DFT results

* Cu₂CdSiTe₂Se₂ (Fmm2, #42), (001) face: r2SCAN+rVV10 surface energy 0.44 J/m²
* Ca₄Al₂Si₂O₁₁ (Cc, #9), (100) face: r2SCAN surface energy 1.33 J/m²